Computed values

| formula | symmetry | system | method | remark | result |
|---|---|---|---|---|---|
| MnCoAl2 | - | (110) film, thickness of about 8 Å, with substitution of the outermost Al by In | DFT-PBEsol | - | mean nearest-neighbour (NN) spacing 2.467 angstrom; thickness d from the bottommost to the topmost atom 7.063 angstrom; separation between a replacement atom and the closest atom in the rest of the thin film 2.541 angstrom |
| rutile-type ruthenium dioxide (001) surface | - | 6.2 Å thick layer | DFT-PBE | - | mean nearest-neighbour (NN) spacing 1.872 angstrom; distance between the top and bottom atomic planes of the slab 4.572 angstrom; smallest interatomic separation 1.838 angstrom |
| tetragonal zirconium silicon selenide (100) surface | P4/nmm, no. 129 | 12.6 Å thick layer | DFT-PBEsol | - | mean nearest-neighbour (NN) spacing 2.643 angstrom; distance between the top and bottom atomic planes of the slab 11.13 angstrom; smallest interatomic separation 2.474 angstrom |
| C40 vanadium disilicide (0001) surface | P6_222, no. 180 | 10.5 Å thick layer | DFT-PBEsol | - | mean nearest-neighbour (NN) spacing 2.467 angstrom; distance between the top and bottom atomic planes of the slab 8.537 angstrom; smallest interatomic separation 2.424 angstrom |
| orthorhombic vanadium dioxide (010) surface | Pnma, no. 62 | 5.8 Å thick layer | DFT-PBE | - | mean nearest-neighbour (NN) spacing 1.781 angstrom; distance between the top and bottom atomic planes of the slab 5.013 angstrom; smallest interatomic separation 1.773 angstrom |
| CaBi2 | Cmcm | (001) surface, 11.3 Å film | DFT-PBEsol | - | mean nearest-neighbour (NN) spacing 3.201 angstrom; distance between the top and bottom atomic planes of the slab 9.228 angstrom; smallest interatomic separation 3.019 angstrom |
| Ag2O3 | Fdd2 | (010) surface, 6.5 Å film | DFT-PBE | - | mean nearest-neighbour (NN) spacing 1.981 angstrom; distance between the top and bottom atomic planes of the slab 5.207 angstrom; smallest interatomic separation 1.962 angstrom |
| epsilon-iron monosilicide (001) surface | P2_13, no. 198 | 13.3 Å thick layer | DFT-PBEsol | doubtful | mean nearest-neighbour (NN) spacing 2.267 angstrom; distance between the top and bottom atomic planes of the slab 11.73 angstrom; smallest interatomic separation 2.249 angstrom |
| marcasite iron ditelluride (010) surface | Pnnm, no. 58 | 15.6 Å thick layer | DFT-PBE | doubtful | mean nearest-neighbour (NN) spacing 2.517 angstrom; distance between the top and bottom atomic planes of the slab 14.44 angstrom; smallest interatomic separation 2.427 angstrom |
| B2 HfCo (110) surface | Pm-3m, no. 221 | 11.0 Å thick layer | DFT-PBEsol | not the ground state | mean nearest-neighbour (NN) spacing 2.613 angstrom; distance between the top and bottom atomic planes of the slab 8.843 angstrom; smallest interatomic separation 2.502 angstrom |
| rhombohedral BaCu2Ga (11-20) surface | R-3m, no. 166 | 6.5 Å thick layer | DFT-PBE | - | mean nearest-neighbour (NN) spacing 2.678 angstrom; distance between the top and bottom atomic planes of the slab 4.883 angstrom; smallest interatomic separation 2.457 angstrom |
| scotlandite (lead sulfite) | - | (010) surface, 8.0 Å thick layer | DFT-PBEsol | - | mean nearest-neighbour (NN) spacing 1.736 angstrom; distance between the top and bottom atomic planes of the slab 7.591 angstrom; smallest interatomic separation 1.519 angstrom |
| monoclinic SnGeTe2 (010) surface | Cm, no. 8 | 6.4 Å thick layer | DFT-PBEsol | - | mean nearest-neighbour (NN) spacing 2.752 angstrom; distance between the top and bottom atomic planes of the slab 4.285 angstrom; smallest interatomic separation 2.566 angstrom |
| cubic Pt3Au (111) surface | Pm-3m, no. 221 | 9.3 Å thick layer | DFT-PBE | - | mean nearest-neighbour (NN) spacing 2.806 angstrom; distance between the top and bottom atomic planes of the slab 7.305 angstrom; smallest interatomic separation 2.798 angstrom |
| cubic sodium (001) surface | Pm-3n, no. 223 | 4.1 Å thick layer | DFT-PBE | doubtful | mean nearest-neighbour (NN) spacing 3.366 angstrom; smallest interatomic separation 3.248 angstrom |
| orthorhombic Si3CGe2 (100) surface | Imm2, no. 44 | 5.4 Å thick layer | DFT-PBEsol | - | mean nearest-neighbour (NN) spacing 2.058 angstrom; distance between the top and bottom atomic planes of the slab 4.558 angstrom; smallest interatomic separation 1.803 angstrom |